Simulation summary

- AlInO3 in R-3c: GGA-PBEsol theoretical Eg^dir 2.101 eV
- ZnPbSeTe in R3m: GGA-PBEsol theoretical Eg^dir 1.326 eV
- Be3BaO4 in P-62c: HSE theoretical Eg^dir 5.873 eV
- ordered Ga0.5Al0.5N in P3m1, -0.8% biaxial strain in the (0001) plane: r²SCAN theoretical Eg^dir 3.421 eV
- rutile-type CoF2: GGA-PBEsol (remark: not the ground state; doubtful: the gap is so narrow that the bands may be crossed or inverted) theoretical Eg^dir 0.187 eV
- ZnZrO3 in R3c: r²SCAN theoretical Eg^dir 4.214 eV
- HAlO2 in Pa-3, started as Pa-3: HSE06@PBE theoretical Eg^dir 7.330 eV
- ordered Ga0.5Al0.5Sb in R3m: LDA (VWN) (remark: doubtful: the gap is so narrow that the bands may be crossed or inverted) theoretical Eg^dir 0.051 eV